Simulation summary

A surface O atom (bonded to H and Si, and to In of the adsorbate; donating an H bond to O; 0.1 Å below the adsorbate-free surface's top heavy atom) beside the adsorbed product of the step O-InCl2* + Sb(SiMe3)3 → O-InCl(Sb(SiMe3)2)* + SiMe3Cl (earlier: InCl3 monomer binds at O-H and loses Cl as HCl) on α-cristobalite SiO₂ (101) with silanol number αOH = 4.9 nm⁻² (single silanols) (coverage 0.61 per nm²) was studied in r2SCAN ΔSCF on r2SCAN+rVV10 geometries (remark: its lab check passed, but had no case like this; the product may have lower forms), where its initial-state component of the O 1s binding energy shift with respect to the substrate line equals 1.29 eV. Within PBEsol ΔSCF on HSE06+D3(BJ) geometries, an O atom (bonded to 3 Hf at 2.00 to 2.18 Å; 2.4 Å from the defect's centre; 4.1 Å into the amorphous HfO2 from the interface) at an O vacancy (charge +1; spin moment 1 μB; 3.2 Å into the amorphous HfO2 from the interface) in a stack of a-HfO₂-coated WS₂ monolayer (remark: atoms' shifts narrowly missed their lab check; one small model of the interface) is found to have an O 1s ΔBE (initial-state part, ref. mean BE inside a-HfO₂ without the defect) of 0.46 eV and a final-state contribution to the O 1s core-level shift relative to the mean line inside defect-free amorphous HfO₂ of -0.11 eV. Within r2SCAN ΔSCF on r2SCAN+rVV10 geometries, a surface O atom (bonded to 3 Hf, and to O of the adsorbate; 0.7 Å below the adsorbate-free surface's top heavy atom) beside adsorbed atomic O on bare m-HfO₂(1̄11) surface (coverage 0.76 per nm²) (remark: its lab check passed, but had no case like this) is found to have an initial-state component of the O 1s binding energy shift with respect to the substrate line of 2.00 eV. Within r2SCAN ΔSCF on r2SCAN+rVV10 geometries, an O atom (in CH3O3S, which has no bond to the surface; bonded to S; accepting an H bond from N; one of 3 alike) of reacted MeSO3H (split into CH3O3S (with no bond to the surface) and H (on N)) on (111) face of TiN with NH filling all positions of the missing next nitrogen layer (coverage 1.08 per nm²) (remark: not checked against measurements; an idealized termination; other products may be lower) is found to have an initial-state part of the O 1s shift (relative to O bonded to S in gaseous MeSO3H, after adding the adsorbate-free surface's work function) of -2.72 eV. Within PBEsol ΔSCF on HSE06 geometries, an O atom (bonded to 2 Si at 1.61 to 1.62 Å with an angle of 150°; 2.3 Å from the defect's centre; 6.5 Å into the amorphous SiO2 from the other interface) at an O vacancy (charge +1; spin moment 1 μB; 5.9 Å into the amorphous SiO2 from the interface) in a stack of amorphous SiO₂ with an amorphous Al₂O₃ overlayer (remark: atoms' shifts narrowly missed their lab check; one small model of the interface) is found to have an O 1s core-level shift in the initial-state approximation, with respect to the same atom in the absence of the defect of 0.97 eV and a core-hole screening contribution to the O 1s shift with respect to the same atom in the absence of the defect of -0.27 eV. Within PBEsol ΔSCF on HSE06 geometries, an O atom (bonded to 1 Al at 1.80 Å, 1 Ga at 1.90 Å and 2 Zn at 2.01 to 2.19 Å; 2.6 Å from the defect's centre; 0.4 Å into the amorphous Al2O3 from the interface) at an O vacancy with added N (charge +2; spin moment 1 μB; 0.6 Å into the amorphous InGaZn4O7 from the interface) in a stack of amorphous InGaZn₄O₇ with an amorphous Al₂O₃ overlayer (remark: atoms' shifts narrowly missed their lab check; one small model of the interface; includes a wider rearrangement of the stack) is found to have an O 1s core-level shift in the initial-state approximation, with respect to the same atom in the absence of the defect of 0.04 eV and a core-hole screening contribution to the O 1s shift with respect to the same atom in the absence of the defect of 0.07 eV. A surface O atom (bonded to 3 La, and to Al of the adsorbate; 0.3 Å below the adsorbate-free surface's top heavy atom) beside the adsorbed product of the step O-H* + AlMe3 → O-AlMe2* + CH4 on hydroxylated hexagonal La2O3(0001), with 10.0 OH per nm² (coverage 0.83 per nm²) was studied in r2SCAN ΔSCF on r2SCAN+rVV10 geometries (remark: its lab check passed, but had no case like this; one of several forms of this termination; the surface is metastable, as it has a lower form; the substrate's O line converged slowly; the product may have lower forms), where its initial-state component of the O 1s binding energy shift with respect to the substrate line equals -0.14 eV. Within r2SCAN ΔSCF on r2SCAN+rVV10 geometries, an O atom (in C4H10O2Sb; bonded to C and Sb; one of 2 alike) of the adsorbed product of the step N-H* + Sb(OEt)3 → N-Sb(OEt)2* + EtOH on β-Si₃N₄(0001) slab terminated by 6.0 NH₂ and 6.0 NH per square nanometer of surface (coverage 0.67 per nm²) (remark: not checked against measurements; the product may have lower forms) is found to have an initial-state part of the O 1s shift (relative to O bonded to C and Sb in gaseous Sb(OEt)3) of -0.64 eV.